crystal, system, functional, remark, result
amorphous InGaZnO4, "O atom (bonded to 1 In and 2 Ga; 2.69 Å from the defect) at an O vacancy holding two H (charge +2; as one H on metal and a hydroxyl; the missing O was bonded to 3 In and 1 Zn; nearest metals Zn at 1.7 Å, In at 2.2 Å, In at 2.3 Å, In at 2.5 Å and Zn at 3.0 Å)", DFT-r2SCAN, such values missed their lab check; a learned potential made the glass, oxygen-17 quadrupolar coupling C_Q -4.91 MHz; asymmetry parameter η of the electric field gradient tensor 0.61
"F_i defect in amorphous In-Ga-Zn oxide, cation ratio In:Ga:Zn = 1:3:2", "at a site where it rests at charge -1 as a fluoride ion, with F bonded to Ga at 1.93 Å, Zn at 2.34 Å, Fermi level at the conduction band minimum, against ½F2", HSE06 (relaxed in HSE06), a learned potential made the glass; not checked against measurements; one site in one model, energy required to form the defect in charge state -1 -3.60 eV